First-principles data

Calculations on a neutral S atom on Ge's site in H-terminated Ge(001)-(2×1) (1.28 nm² surface cell) with r²SCAN+rVV10 yield an average sulfur–host bond length (sulfur in the second atomic layer) of 2.36 Å, a mean sulfur–host bond length in the fourth atomic layer between the dimer rows of 2.40 Å, an average S–host bond length, fourth atomic layer, beneath a dimer row of 2.49 Å, an average S–host bond length for S in the sixth atomic layer of 2.53 Å, an average length of the S–host bonds in the ninth atomic layer of 2.53 Å and a mean S–host bond distance, layer 1, with the site's H absent of 2.41 Å.
With r²SCAN+rVV10, we obtain for a neutral S atom on C's site in (110) diamond surface with H coverage (1.07 nm² surface cell) (remark: a carrier lies partly on the slab's underside; includes a rearrangement of the surface; the reference's carrier lies at the surface, so it depends on that one's depth) a mean S–host bond distance, layer 1, with the site's H absent of 1.79 Å.